Calculated properties

- B on Si sites at the (211) twin boundary in C11b WSi₂, one solute atom per 0.85 nm²: DFT (PBEsol) (remark: not checked against measurements) minimum segregation energy over all sites, relative to a substitutional site in bulk WSi₂ (negative if bound) -1.12 eV
- S substituting for Si at the coincidence interface of tetragonal WSi₂(110) with Ta-terminated WC-type TaN(0001), one solute atom per 0.71 nm², matched at 4:9 surface cells, rotated by 0.2°, TaN strained by 3.1% and 2.3%: DFT (r2SCAN) (remark: not checked against measurements; an idealized interface, with no sites tried inside the TaN) minimum segregation energy over all sites, relative to a substitutional site in bulk WSi₂ (negative if bound) -1.37 eV
- Cl substituting for W at the coincidence interface of tetragonal WSi₂(110) with Ti-terminated TiN(111), substituting on the most compressed W site, one solute atom per 0.71 nm², matched at 4:9 surface cells, rotated by 0.2°, TiN strained by 1.2% and 0.4%: DFT (r2SCAN) (remark: not checked against measurements; an idealized interface, with no sites tried inside the TiN) ΔE_seg from a substitutional site in bulk WSi₂ (negative = attractive) -0.42 eV
- Si substituting for W at the coincidence interface of tetragonal WSi2(110) with Si-terminated 3C-SiC(111), one antisite atom per 0.71 nm², matched at 4:9 surface cells, rotated by 0.2°, SiC strained by -1.7% and -2.5%: DFT (PBEsol) (remark: not checked against measurements; an idealized interface, with no sites tried inside the SiC) minimum segregation energy over all sites, relative to a substitutional site in bulk WSi₂ (negative if bound) -2.74 eV